Computed values

Task: estimate the GGA-PBEsol result for a thin (101)-oriented layer of intermetallic Ti4PtZn (slab thickness of about 9 Å).
Answer: a 3.095 Å, cell parameter along the b axis 10.25 Å, average nearest-neighbor distance 2.651 Å and vertical distance between the top and bottom atoms 7.590 Å

Q: What does r²SCAN give for a neutral Sb-on-Se antisite (site 2 of 2) in In4SbSe3 [I4/mmm] (32-atom cell)?
A: The average outward displacement of the defect's nearest neighbors is 0.024 Å and the largest displacement magnitude among host-lattice atoms is 0.061 Å.

Task: estimate the r²SCAN result for rhombohedral Cs3Rb2CuBiSb [R3m].
Answer: θD from the mean sound velocity 112.8 K

Task: estimate the MS1 result for W3Mo3Al2 [Pmm2].
Answer: formation energy from the elements -0.15 eV per atom